First-principles data

Ni3Si3Ti2Zr (space group P3m1), +3% biaxial strain parallel to (0001) by LDA → volume 14.9 Å³/atom
Br2CaH4Se2 (space group C2/m) by AM05 → lowest optical phonon at the zone centre (negative if imaginary) -238.7 cm⁻¹
CsF5K2Rb2 (space group C2/m) by HSE06 → calculated smallest direct gap 7.787 eV
Sc2GeMoO8 (space group I-4) by HSE06 → density 5.094 g/cm³, mean distance to the nearest neighbour 1.841 Å, lattice constant a 4.891 Å, lattice constant c 10.54 Å, mean distance from the Sc site to its 8 nearest neighbours 2.222 Å
SrCaPt2Mg (space group Imm2) by PET-MAD-S 1.6 (machine-learned potential) → formation energy -0.88 eV/atom
chalcopyrite LiInTe2 (space group I-42d), +0.8% biaxial strain in the (110) plane by PBEsol → volume 32.7 Å³/atom
AgAu3 (space group I4/mmm) by HSE06 → volume 17.6 Å³/atom
HfTeS4 (space group C2/m) by rev-vdW-DF2 → calculated band gap 0.94 eV
O3SbSc (space group R3m) by PET-OMat-S (machine-learned potential) → elastic constant C44 21.76 GPa, Poisson's ratio (Hill average) 0.323, longitudinal speed of sound in a polycrystal 5.229 km/s, transverse speed of sound in a polycrystal 2.672 km/s, elastic Debye temperature 359.6 K
MgCdZnTe3 (space group Imm2) by HSE06 (remark: doubtful: it includes the strain energy of another functional's geometry) → formation energy -0.73 eV/atom
HfPtSi (space group F-43m) by PET-OMAD-S (machine-learned potential) → formation energy -1.05 eV/atom
K2S4SnTh (space group P2/m) by PBEsol → formation energy -1.41 eV/atom
α′-CoFe by TM → magnetic moment 2.28 μB/atom [lab value: saturation moment per atom = 2.4 μB (nearly complete atomic order)]
Al3AsInSb3 (space group Amm2) by PBEsol → bulk modulus 54 GPa
Rb2I2BrCl (space group P-1), 2 + 2 superlattice by N12 → mean electronic relative permittivity 3.205, long-wavelength refractive index (mean over directions) 1.790
Al3Ga2Ta (space group P-4m2) by HSE06 → formation energy -0.14 eV/atom
AgLi2Sn (space group F-43m) by PBEsol → calculated band gap 0.00 eV
MgMo2Se4 (space group Fd-3m) by r2SCAN (remark: not the ground state; doubtful: the cells may be in different spin or electronic states, so their differences needn't come from the stated change) → formation energy -0.68 eV/atom
Sc2Se2Te (space group Immm) by r2SCAN → volume 27.1 Å³/atom
Ba2O6PbZr (space group Fm-3m), -1% axial strain in the [111] direction by r2SCAN → lowest optical phonon at the zone centre (negative if imaginary) -83.73 cm⁻¹, mean electronic relative permittivity 4.720, long-wavelength refractive index (mean over directions) 2.172, birefringence (extraordinary less ordinary index) -0.009
Ba2CaNb2O9Sr (space group P-3m1) by r2SCAN → formation energy -3.11 eV/atom
Al5PAs4 (space group R3m), on the lattice of Ga5PAs4 by HISS → calculated band gap 2.34 eV
AlIn3P3Sb (space group Pm), +2.4% axial strain in the [100] direction by PBEsol (remark: without LO-TO splitting) → highest zone-center phonon 409 cm-1
K2Se4SnTh (space group P2/m) by PBEsol → volume 30.4 Å³/atom